First-principles data

PBE0-D3(BJ) run on gaseous [Au(iPr-fmd)]2, iPr-fmd: N,N'-diisopropylformamidinato finished: coordination bond length Au-N, central atom to ligand = 2.031 angstrom, IAO partial charge of the central Au atom = 0.38 e, net Bader charge on the Au center = 0.34 e, intramolecular distance between the two central atoms = 2.741 angstrom
ωB97X-D3(BJ) run on gaseous Au(NH3)⁺, singlet, cation of: amminegold finished: Au–N distance = 2.084 angstrom